{"formula": "Nb₃Co₃Pt₂", "sg": "Pmm2, no. 25", "case": "cell parameters taken from Mo₃Co₃Pt₂", "xc": "PBEsol", "net magnetic moment [μB per atom]": 0.4}
{"formula": "NaScW₂O₈", "sg": "P3̄m1, no. 164", "xc": "PET-OMAD-S (machine-learned potential)", "remark": "without LO-TO splitting", "highest zone-center phonon frequency [cm⁻¹]": 989}